With DFT-r2SCAN, we obtain for the 17 non-hydroxyl O atoms (those within 4 Å of the defect) at an O vacancy holding two H (charge +2; as one H on metal and a hydroxyl; the missing O was bonded to 1 Ga and 2 Zn; nearest metals Ga at 1.8 Å, Zn at 2.5 Å, Zn at 2.8 Å, In at 3.1 Å and Ga at 3.7 Å) in amorphous InGaZnO4 of low density (4.75 g/cm³) (remark: not checked against measurements; a learned potential made the glass; without the cell's charged background, about 0.2 eV higher per unit of positive charge) a mean initial-state O 1s binding-energy shift (relative to the same atoms without the defect) of 0.25 eV.